First-principles data

1. scacchite (MnCl$_2$), (0001) face: r2SCAN+U+rVV10 E$_{vac}$ − E$_{VBM}$ 7.33 eV
2. ZrTc$_2$Zn (No. 225): r2SCAN+rVV10 calculated density 9.44 g/cc, energy relative to the most stable decomposition products 382 meV/atom, atomization energy per atom 5.18 eV per atom, DOS(E$_F$) 0.87 per eV per atom
3. RaTiSe3 (P21), no spin: r2SCAN+rVV10 enthalpy of formation -1.77 eV per atom
4. Mg$_2$GaTi$_9$N$_{12}$ (No. 164): DFT (r2SCAN) theoretical bandgap energy 0.00 eV
5. Li$_2$MgNb$_4$O$_8$ (No. 10): DFT (r2SCAN) calculated density 5.80 g/cc, energy relative to the most stable decomposition products 5 meV/atom, atomization energy per atom 6.22 eV per atom
6. Si3C2S2 (P42/nmc): hybrid DFT (HSE06) theoretical E$_g$ (direct) 1.61 eV
7. TlLaSe2 (Fd-3m): r2SCAN+rVV10 atomic volume 31.5 A^3/atom
8. YAl$_2$C$_2$ (No. 164): r2SCAN, for the best-conducting or the mean polarisation photon energy at which the interband ε$_2$ reaches 1 for the best-conducting or the mean polarization 1.12 eV, first plasmon energy E$_p$ (best-conducting or mean polarisation) 2.03 eV
9. GeClF (No. 198): r2SCAN with the gap of HSE06, with independent particles extinction coefficient κ of the film at a wavelength of 193 nm 1.17, optical constant n of the film at a wavelength of 193 nm 2.14
10. Li5SrMgBi2Sb (R3m): perturbation theory (r2SCAN) ε$_∞$ (AMSET input) 10.2
11. GaSn$_9$ (No. 82): DFT (r2SCAN) atomic volume 34.1 A^3/atom
12. Ti$_2$O$_3$ (No. 9): r2SCAN+U net magnetization 0.00 μ_B/atom